Simulation summary

Zn2SSe [R3m], -1% biaxial strain in the (0001) plane by r²SCAN => lattice constant a 3.868 Å, lattice constant c 19.28 Å, density 4.823 g/cm³, mean distance to the nearest neighbour 2.353 Å, shortest distance from S to its first shell of neighbours 2.325 Å, longest distance from S to its first shell of neighbours 2.353 Å
Hg7 Se6 Te1 [R3m], under an applied pressure of 1 GPa by r²SCAN => lattice constant a 4.383 Å, lattice constant c 75.17 Å, density 7.987 g/cm³, mean distance to the nearest neighbour 2.668 Å, shortest distance from Hg to its first shell of neighbours 2.633 Å, longest distance from Hg to its first shell of neighbours 2.819 Å
Ta4FeCo [I422] by r²SCAN => lattice constant a 6.043 Å, lattice constant c 5.052 Å, density 15.09 g/cm³, mean distance to the nearest neighbour 2.569 Å, shortest distance from Ta to its first shell of neighbours 2.590 Å, longest distance from Ta to its first shell of neighbours 3.205 Å
V2GaC [R3m] by r²SCAN => lattice constant a 2.899 Å, lattice constant c 19.38 Å, density 6.485 g/cm³, mean distance to the nearest neighbour 2.178 Å, shortest distance from Ga to another atom 2.688 Å [expt.: V2GaC (P63/mmc): density = 6.39 g/cm³ (theoretical density from lattice parameters)]
CdS (cadmium sulfide) [P4_2/mnm] by r²SCAN => lattice constant a 7.129 Å, lattice constant c 4.197 Å, density 4.500 g/cm³, mean distance to the nearest neighbour 2.516 Å, mean distance from S to its 4 nearest neighbours 2.550 Å [expt.: CdS (P63mc): density = 4.82 g/cm³ (300 K)]
Hf3 S1 Se4 Te1 [P3m1], [11-20] axis strained uniaxially by +1% by r2SCAN+D3(BJ) => lattice constant a 3.765 Å, lattice constant c 18.77 Å, density 7.245 g/cm³, mean distance to the nearest neighbour 2.660 Å, shortest distance from Te to its first shell of neighbours 2.865 Å, longest distance from Te to its first shell of neighbours 2.874 Å
Mg3BN3 (magnesium boron nitride) [P4/mmm], (001) plane strained biaxially by -1.5% by HSE06 => lattice constant a 3.034 Å, lattice constant c 7.898 Å, density 2.872 g/cm³, mean distance to the nearest neighbour 1.747 Å, shortest distance from B to its first shell of neighbours 1.336 Å, longest distance from B to its first shell of neighbours 1.336 Å [expt.: Mg3BN3 (hexagonal, Mg3BN3(I), low-pressure phase, P63/mmc): density = 2.4 g/cm³ (calculated from lattice parameters)]
ZrMoN (zirconium molybdenum nitride) [P4/nmm] by r²SCAN => lattice constant a 3.217 Å, lattice constant c 7.804 Å, density 8.273 g/cm³, mean distance to the nearest neighbour 2.220 Å, shortest distance from N to its first shell of neighbours 2.194 Å, longest distance from N to its first shell of neighbours 2.281 Å
Al1 As1 Ga1 P1 [R3m], [0001] axis strained uniaxially by -3% by r²SCAN => lattice constant a 3.960 Å, lattice constant c 18.70 Å, density 3.975 g/cm³, mean distance to the nearest neighbour 2.367 Å, shortest distance from As to its first shell of neighbours 2.416 Å, longest distance from As to its first shell of neighbours 2.417 Å
theta-Al2Cu [I4/mcm] by r²SCAN => lattice constant a 5.992 Å, lattice constant c 4.813 Å, density 4.517 g/cm³, mean distance to the nearest neighbour 2.505 Å [expt.: a = 6.07, c = 4.87 Å (θ), density = 4.34 g/cm³ (θ, tetragonal)]
Br6 F3 Lu2 Y1 [C2/m] by r2SCAN+D3(BJ) => lattice constant a 5.857 Å, lattice constant b 12.95 Å, lattice constant c 9.101 Å, density 4.869 g/cm³, mean distance to the nearest neighbour 2.436 Å, β of the conventional cell 105.5 °
Sr2ScSbO6 [C2/m] by HSE06 => lattice constant a 9.820 Å, lattice constant b 5.678 Å, lattice constant c 5.706 Å, density 5.608 g/cm³, mean distance to the nearest neighbour 2.097 Å, β of the conventional cell 125.4 ° [expt.: Sr2ScSbO6 (tetragonal): density = 5.49 g/cm³]
GaAlS3 [R32] by r²SCAN => lattice constant a 6.091 Å, lattice constant c 16.51 Å, density 3.624 g/cm³, mean distance to the nearest neighbour 2.384 Å
Na2TlBiI4Br2 [P1] by r²SCAN => lattice constant a 7.812 Å, lattice constant b 7.898 Å, lattice constant c 8.561 Å, density 4.724 g/cm³, mean distance to the nearest neighbour 3.026 Å
Ba3Au2Zn2As4 (barium gold zinc arsenide) [P-3m1] by r²SCAN => lattice constant a 4.479 Å, lattice constant c 16.66 Å, density 7.095 g/cm³, mean distance to the nearest neighbour 2.784 Å, shortest distance from As to its first shell of neighbours 2.544 Å, longest distance from As to its first shell of neighbours 2.672 Å
Rh3CuAl2 [P4/mmm] by r²SCAN => lattice constant a 2.965 Å, lattice constant c 8.893 Å, density 9.052 g/cm³, mean distance to the nearest neighbour 2.544 Å
Zr2CN [Pmma] by r²SCAN => lattice constant a 5.484 Å, lattice constant b 3.255 Å, lattice constant c 5.622 Å, density 6.899 g/cm³, mean distance to the nearest neighbour 2.319 Å
intermetallic NbCoNiAl [F-43m], [111] axis strained uniaxially by +2% by r²SCAN => lattice constant a 5.983 Å, density 7.368 g/cm³, mean distance to the nearest neighbour 2.574 Å, shortest distance from Ni to its first shell of neighbours 2.570 Å, longest distance from Ni to its first shell of neighbours 2.652 Å, mean transverse strain -0.477 %
InAl2N3 (indium aluminum nitride) [P3m1] by r²SCAN => lattice constant a 3.227 Å, lattice constant c 8.024 Å, density 4.838 g/cm³, mean distance to the nearest neighbour 1.918 Å, shortest distance from N to its first shell of neighbours 1.853 Å, longest distance from N to its first shell of neighbours 2.179 Å
La1 N1 O1 Sr1 [R3m] by r²SCAN => lattice constant a 3.722 Å, lattice constant c 18.14 Å, density 5.870 g/cm³, mean distance to the nearest neighbour 2.543 Å
La1 Sb2 Se2 Y3 [Pm], (100) plane strained biaxially by -1% by r²SCAN => lattice constant a 7.478 Å, lattice constant b 4.267 Å, lattice constant c 7.391 Å, density 6.017 g/cm³, mean distance to the nearest neighbour 2.978 Å, shortest distance from Sb to its first shell of neighbours 3.021 Å
intermetallic Ag3Al5 [P2/m] by r²SCAN => lattice constant a 6.680 Å, lattice constant b 2.986 Å, lattice constant c 6.915 Å, density 5.804 g/cm³, mean distance to the nearest neighbour 2.734 Å, β of the conventional cell 108.0 °
intermetallic YIr2Al3 [P6/mmm] by r²SCAN => lattice constant a 5.390 Å, lattice constant c 4.065 Å, density 8.997 g/cm³, mean distance to the nearest neighbour 2.652 Å
Al1 B2 N2 P1 [I-4m2], under an applied pressure of 10 GPa by r²SCAN => lattice constant a 2.938 Å, lattice constant c 12.47 Å, density 3.320 g/cm³, mean distance to the nearest neighbour 1.747 Å, shortest distance from P to its first shell of neighbours 1.883 Å, longest distance from P to its first shell of neighbours 1.883 Å